CdCu2GeS3Se (Cm) by mBEEF (remark: doubtful: it includes the strain energy of another functional's geometry) => formation energy from the elements -0.43 eV/atom
Hg8SeTe7 (P-42m) by r2SCAN meta-GGA => formation energy from the elements -0.20 eV/atom
CoLa6Rh (R-3) by r2SCAN meta-GGA => formation energy from the elements -0.20 eV/atom
CdTe3Zn2 (Cmc2_1) by GAM (remark: doubtful: it includes the strain energy of another functional's geometry) => formation energy from the elements -0.32 eV/atom
Ca4AgPd3Zn2 (C2) by GGA-PBEsol => formation energy from the elements -0.57 eV/atom
PdPtSi4 (R-3m) by SevenNet-0 (machine-learned potential) => formation energy from the elements -0.33 eV/atom
TiMo2NbTe7Se (Pm) by rev-vdW-DF2 => formation energy from the elements -0.40 eV/atom
Fr2Pd3Te4 (Fmmm) by r2SCAN meta-GGA => formation energy from the elements -0.75 eV/atom
BaO8P2Se (C2/m) by r2SCAN meta-GGA => formation energy from the elements -2.18 eV/atom
CoGe4NiRu2 (Cm) by GGA-PBEsol => formation energy from the elements -0.26 eV/atom
Cd2HgMg2Te6Zn (Cm) by r2SCAN meta-GGA => formation energy from the elements -0.65 eV/atom
AlFe2Zn (I-4m2) by PET-OMat-S (machine-learned potential) => formation energy from the elements -0.12 eV/atom
FeCo4Pd2Pt3 (Pmm2) by PET-OMat-S (machine-learned potential) => formation energy from the elements -0.06 eV/atom
aluminum telluride (R-3) by SCAN+rVV10 => formation energy from the elements -0.37 eV/atom [measured: Al2Te3 (phase not stated): formation enthalpy = -78 kcal/mol, or -0.676 eV/atom (298 K, combustion microbomb calorimetry)]
RhAu8 (I4/mmm) by GGA-PBEsol => formation energy from the elements 0.05 eV/atom
Ir5Ta3 (Pbam) by HSE06 hybrid DFT (remark: doubtful: it includes the strain energy of another functional's geometry) => formation energy from the elements -0.75 eV/atom
Bi2HfS6Sr (R3) by SCAN (remark: doubtful: it includes the strain energy of another functional's geometry) => formation energy from the elements -1.16 eV/atom
AgBaGa3 (I4mm) by BEEF-vdW (remark: doubtful: it includes the strain energy of another functional's geometry) => formation energy from the elements -0.36 eV/atom
MoTaTe4 (Pmn2_1) by r2SCAN+D3(BJ) => formation energy from the elements -0.36 eV/atom
Br2CdCl4RbSb (C2) by rSCAN (remark: doubtful: it includes the strain energy of another functional's geometry) => formation energy from the elements -1.33 eV/atom
BaAu3Ge (I4mm) by GGA-PBEsol => formation energy from the elements -0.51 eV/atom
HfNiAuAl (P-3m1) by MACE-MPA-0 (machine-learned potential) => formation energy from the elements -0.59 eV/atom
Pb3SnTi12 (Imm2) by SOGGA11 (remark: doubtful: it includes the strain energy of another functional's geometry) => formation energy from the elements -0.21 eV/atom
F2OPt (Pca2_1) by rVV10 => formation energy from the elements -1.06 eV/atom